[r2SCAN] orthorhombic ZnIrHf in #63: cell volume per atom = 17 Å3/atom
[r2SCAN] Sr8Rh3RuO16 in I-4, neutral O vacancy, O-rich: formation energy E_f = 2.8 eV
[r2SCAN] monoclinic In4La2Ba6O15 in #9: net magnetic moment μ = 0.0 μ_B/atom
[r2SCAN+rVV10] orthorhombic Nb3CaO6 in #71: formation energy per atom = -2.9 eV atom⁻¹
[r2SCAN, against HSE06's band edges] rhombohedral SnLa3O6 in #148, substitutional vanadium on the tin site: donor ionization energy ΔE_D from the conduction band edge = 2.36 eV, acceptor energy level E_A measured from the top of the valence band = 1.38 eV, deepest defect transition level, from the nearer of the VBM and CBM = 1.38 eV
[HSE06] monoclinic TiCu2Se3 in #12: calculated min. direct gap = 0.97 eV, calculated E_g^SOC = 0.75 eV
[the study of a defect (r2SCAN, against HSE06's band edges)] trigonal Sn3Sr9O2 in #164, Br_i: ΔE_f of the defect at midgap under optimal growth conditions for its formation = 1.02 eV, formation energy of the interstitial with the Fermi level at midgap, referenced to the pure element = -2.67 eV
[HSEsol] triclinic ZnPb11Cs12Br24Cl12 in #1: formation energy per atom = -1.5 eV atom⁻¹
[r2SCAN] orthorhombic Ni4LuAs in #65: net magnetic moment μ = 0.0 μ_B/atom
[r2SCAN] monoclinic Al3Ag8La3 in #12: modulus of rigidity (G) = 26 GPa, E = 70 GPa
[G₀W₀@r2SCAN (with r2SCAN's spin-orbit coupling added)] chalcopyrite BeGeAs2: calculated minimum direct band gap (G0W0+SOC) = 1.82 eV, lowest direct bandgap relative to the fundamental bandgap (one-shot GW with spin-orbit interaction) = 0.39 eV
[r2SCAN] orthorhombic In2RuY in #63: modulus of rigidity (G) = 30 GPa, E = 81 GPa